1. single Ti atom adsorbed on the Ru(0001) surface at a biaxial tensile strain of 3%: r2SCAN+rVV10 (remark: not checked against measurements) hopping diffusion barrier in the easiest direction 0.397 eV